DFT results

Q: What does MACE-MPA-0 (machine-learned potential) give for Na2TaBiO6 [R3] (-1.6% biaxial strain in the (10-10) plane)?
A: The cell volume per atom is 13 Å3/atom.

Task: estimate the AM05 result for Co2LiSi [Fm-3m] (in the unit cell of LiRh2Si).
Answer: magnetization M 0.0 Bohr magnetons per atom